compound, space group, system, theory, E_vac − EF [eV]
SrNb5Se8, No. 12, "(20-1) slab, outermost layer Se, subsurface Se and Nb", DFT-r2SCAN, 4.8
Co2Ni3Cu, P4/mmm, "(100) surface, ending in Co2Cu over 3 Ni", DFT-r2SCAN, 4.4